compound; space group; method; result
As2FeKMn; P4_2/mmc; r²SCAN; "theoretical density 4.37 g/cm3; crystal binding energy relative to isolated atoms 3.41 eV/atom; N(EF) 0.14 per eV per atom"
Cs2O2Pd; Immm; r2SCAN+rVV10; bulk modulus B 62 GPa
Fe3O6V; R3; r2SCAN+U; heat of formation -1.9 eV/atom
Cu2ZnB2S5; P21; r²SCAN; heat of formation -0.5 eV/atom
CsCu2NaSe4; P-42_1m; r2SCAN+rVV10; heat of formation -0.6 eV/atom
C2LaO6Y; Cm; HSE; "computed direct band gap 4.69 eV; theoretical density 4.52 g/cm3"
F6Li2SbTl; R3; rev-vdW-DF2; heat of formation -2.5 eV/atom
Cd2Mn3O8; C2/m; r2SCAN+U; "ΔV/V0 on H insertion 7.1 %; avg. E_bind of interstitial H 0.91 eV/atom; moles of H atoms taken up per mole of host formula units 2; energy of the H-filled structure relative to competing phases 7 meV per atom; mean binding energy of the H atoms taken up on filling 0.91 eV"
GaI2In; Pmma; rev-vdW-DF2; iodine loss energy referenced to the elemental solid 0.77 eV per I atom
BaBeH4O4; P-1; r2SCAN+rVV10; "theoretical density 3.68 g/cm3; crystal binding energy relative to isolated atoms 4.59 eV/atom"
K2CaCoF6; P4/mmm; r2SCAN+U; "frozen-geometry energy gain of ferromagnetic over antiparallel order -12.7 meV per magnetic atom; change in ferromagnetic stabilization energy per 1% increase in volume 0.51 meV per magnetic atom; ratio of local moment magnitudes in the ferromagnetic state to those in the antiferromagnetic state 1.00; volume expansion with ferromagnetically aligned spins relative to antiferromagnetically aligned spins 0.08 %; magnitude of the change in the energy difference between parallel and antiparallel spin configurations on 1% volume expansion 0.51 meV per magnetic atom; magnitude of the volume change needed to make the two magnetic orders degenerate 24.7 %"
PdTi; Cmcm; r²SCAN; heat of formation -0.5 eV/atom
B3Cr2O8; I2_12_12_1; r2SCAN+U; atomic volume 8 Å3/atom
Cu4Pd3Pt4; R-3m; r²SCAN; "theoretical density 14.62 g/cm3; crystal binding energy relative to isolated atoms 4.71 eV/atom; N(EF) 0.731 per eV per atom"
B6ScTaZr; P6mm; r²SCAN; "theoretical density 7.24 g/cm3; ΔE vs. competing phases -61 meV per atom; crystal binding energy relative to isolated atoms 7.05 eV/atom; N(EF) 0.12 per eV per atom"
LiGeBO4; I-4; r²SCAN; "theoretical density 3.66 g/cm3; ΔE vs. competing phases -17 meV per atom"